We ran r2SCAN on an O vacancy near the interface of amorphous HfO2 on amorphous InGaZn4O7 (1.0 Å into the amorphous HfO2 from interface 1, at a site bonded to 2 Hf + 1 Zn) (remark: one site in one model; shallow levels aren't counted; the defect moves or rebonds away from this site; a lower structure may be missing) and found that its equilibrium charge state over the entire bandgap of amorphous InGaZn4O7 is 2 e. We ran r2SCAN+rVV10 on the reaction Si-O + NH3 → Si-NH2 + H-O of one molecule with one Si-O bond in BPSG with an atomic ratio B:P:Si = 3:2:14 (modeled as Si28B6P4O75) (one 1.64 Å bond taken as typical, in a 128° Si–O–Si linkage with 4 O on the attacked Si and 2 Si on the leaving-group O, once the product has formed) (remark: the glass is a bond-switching model) and found that its d(Si–O) between the attacked and leaving atoms is 3.98 Å, its distance from the molecule-derived N to the attacked Si site is 1.68 Å, its internuclear distance r from the transferred H to the N of the attacking molecule is 3.43 Å and its distance between the leaving O and the transferred H is 0.97 Å. When an O atom (neighbours Ga at 1.84 Å (which has 4 O), In at 2.19 Å (6 O), In at 2.28 Å (6 O), Zn at 2.35 Å (5 O); 2.68 Å from the defect) at an O vacancy (charge +2; the missing O was bonded to 2 In and 1 Zn; nearest metals Zn at 2.2 Å, In at 2.3 Å, In at 2.7 Å, Zn at 3.2 Å and In at 3.3 Å) in amorphous 5:1:3 indium-gallium-zinc oxide (spectrum broadened by 1 eV, photon energies calibrated using the experimental ZnO peak) is calculated with LAK with a full core hole on r2SCAN geometries (remark: such values missed their lab check; a learned potential made the glass), the O K-edge absorption threshold (taken at a cross-section of 0.25 Mb) is 531.95 eV, the intensity-weighted mean energy of the O K-edge absorption (528–548 eV) is 537.99 eV, the position of the 1st of 2 absorption peaks at the O K edge is 534.3 eV and the energy of the 2nd of 2 maxima in the oxygen K-edge X-ray absorption spectrum is 539.1 eV. We ran rev-vdW-DF2 on the sublimation Al2(C4H11N2)2(Me)4(s) → Al2(C4H11N2)2(Me)4(g) (C4H11N2 has SMILES CC(C)(C)N[NH-]) (molecular crystal, space group Pca21, 4 formula units per primitive cell, hypothetical packing copied from the Ga analogue, an ordered model of a disordered crystal) (remark: this method missed its lab check on differences between like compounds; this functional's sublimation energies depend on the pseudopotentials) and found that its electronic sublimation energy (no vibrational corrections) is 122.1 kJ/mol, its approximate solid-to-gas enthalpy change at 298 K (static energy change − 2RT) is 117.2 kJ/mol, its cohesive energy of the crystal relative to unrelaxed molecules is 126.0 kJ/mol and its monomer relaxation energy E(optimized) − E(crystal geometry) is -3.9 kJ/mol.